Computed values

Within r2SCAN molecular dynamics, one impact of a neutral 35 eV Ar atom on reconstructed clean β-Si$_3$N$_4$(0001) (θ = 0° from the surface normal, impact parameter b = 1.78 Å (N, depth 0.8 Å) and 0.46 Å (Si, depth 1.9 Å), T$_{slab}$ = 0 K, depth = 0 at the topmost host atom, negative above) (remark: one trajectory, not a mean) is found to have a distance between the projectile and the closest atom at time 34.5 fs of 2.11 angstrom, a distance between the projectile and the closest atom at time 51.3 fs of 2.22 angstrom, a distance between the projectile and the closest atom at time 68.5 fs of 2.26 angstrom, a distance between the projectile and the closest atom at time 84.7 fs of 2.50 angstrom, a distance between the projectile and the closest atom at time 115 fs of 3.47 angstrom and a distance between the projectile and the closest atom at time 130.1 fs of 3.75 angstrom.